DFT results

crystal; method; remark; dissociation energy (T = 0 K) [eV]
gas-phase dissociation Al(vinyl)⁺ → Al + C2H3⁺; ωB97M-V//ωB97X-D3(BJ); not checked against measurements; 4.14